DFT results

According to rev-vdW-DF2, AlH3(N(CH3)3) adsorbate on Ru(0001) predosed with 11.8 F per square nanometre (slab area 1.02 × 10⁻¹⁴ cm² per cell) (remark: an adsorbed state may be short-lived; it may split as it lands) has a shortest interfacial Al–Ru bond, adsorbate Al to surface Ru of 2.55 angstrom, a shortest interfacial H–Ru bond, adsorbate H to surface Ru of 1.71 angstrom, a length of the Al–N bond in the adsorbed state of 1.94 angstrom, a length of the C–N bond in the adsorbed state of 1.50 angstrom and a d_max(Al-H) within the adsorbate of 1.79 angstrom.